Computed values

## Zn4SeSTe2 (space group P-42m, No. 111)
PET-OMAD-S (machine-learned potential) results
ΔH_mix relative to Zn2SeTe (P-4m2) and Zn2STe (P-4m2): 0.917 meV per atom